First-principles data

Within HSE06, (O<sub>2</sub>)_i in a-GaZnO (Ga:Zn = 1:1) (remark: a learned potential made the glass; not checked against measurements; it may sooner change its charge at most sites; a lower hop is often missed; one hop doesn't show how mobile it is) is found to have a standard deviation across sites adjoining voids of the lowest barrier height ΔE‡ for one-step relocation of O<sub>2</sub> (net charge 0) of 0.51 eV.